Simulation summary

ωB97M-V//ωB97X-D3(BJ) run on gas-phase abstraction reaction of TaBr₅ with GeH₃ to give TaBr₄ and GeH₃Br (remark: this method missed its lab check on transition metals' reaction enthalpies; strong spin-orbit coupling is left out) finished: ΔHr(T = 298 K) = -93.0 kJ/mol, free enthalpy of reaction ΔrG at 100 °C and 1 bar = -99.0 kJ/mol, free enthalpy of reaction ΔrG at 200 °C and 1 bar = -100.4 kJ/mol, free enthalpy of reaction ΔrG at 300 °C and 1 bar = -101.6 kJ/mol, free enthalpy of reaction ΔrG at 400 °C and 1 bar = -102.7 kJ/mol